clean RuAl(110), surface Ru atom (bonded to 6 Al and 4 Ru, and to Cl of the adsorbate; 0.1 Å above the adsorbate-free surface's top heavy atom; one of 2 alike) beside reacted AlMe2Cl (split into C2H6Al (on Ru) and Cl (on Al and Ru)), coverage 1.00 per nm²; RPBE ΔSCF on r2SCAN+rVV10 geometries (remark: its lab check passed, but had no case like this; its calibration, in a metal, may not carry over; other products may be lower); Ru 3d5/2 core-level binding energy relative to EF (calibrated against one experimental peak) 278.65 eV
bare Ru(0001), surface Ru atom (bonded to 9 Ru, and to N of the adsorbate; 0.2 Å above the adsorbate-free surface's top heavy atom) beside the adsorbed product of the step SiH3(NiPr2) → SiH3* + NiPr2*, coverage 0.99 per nm²; PBEsol ΔSCF on r2SCAN+rVV10 geometries (remark: its lab check passed, but had no case like this; the product may have lower forms); Ru 3d5/2 core-level binding energy relative to EF (calibrated against one experimental peak) 280.07 eV; EB(Ru 3d5/2) − EB(substrate Ru 3d5/2) 0.07 eV